DFT results

LDA predicts that perovskite-phase BaZrO₃ with 2 neodymium substituted for barium and 1 barium vacancy for every 8 formula units (most stable configuration found, relaxed to zero stress, Pmm2, apc ≤ bpc ≤ cpc) (remark: not checked against measurements; the cell is polar, so this may be a frozen ferroelectric's response; includes local shifts around the defects) has an ionic contribution to the polarization based on formal charges of 16.3 μC/cm².
PBEsol predicts that anatase TiO2 with 1 Sc for Ti and 1 Cl for O in 16 formula units (lowest arrangement found, stress-free, space group Pm, the ideal anatase cell's axes a ≤ b) (remark: not checked against measurements; the cell is polar, so this may be a frozen ferroelectric's response; includes local shifts around the defects) has an ionic contribution to the polarization based on formal charges of 5.3 μC/cm².
PBEsol predicts that anatase TiO₂ co-doped with 1 Ga and 1 V on Ti sites per 16 formula units (most stable arrangement identified, P1 cell fully relaxed at 0 GPa, ideal anatase axis convention with a ≤ b) (remark: not checked against measurements; the cell is polar, so this may be a frozen ferroelectric's response; includes local shifts around the defects) has an ionic contribution to the polarization based on formal charges of 4.2 μC/cm².
PBEsol gives (Y, Cl) co-doped rutile TiO₂ with 1 Y replacing Ti and 1 Cl replacing O in 16 formula units (lowest in energy of the arrangements tried, relaxed to σij = 0, Cm space group, indexed on the ideal rutile cell with a ≤ b) (remark: not checked against measurements; the rutile cell can't hold a distortion that may lower it; the cell is polar, so this may be a frozen ferroelectric's response; undoped rutile TiO2 comes out much too soft; includes local shifts around the defects) an ionic contribution to the polarization based on formal charges of 23.4 μC/cm².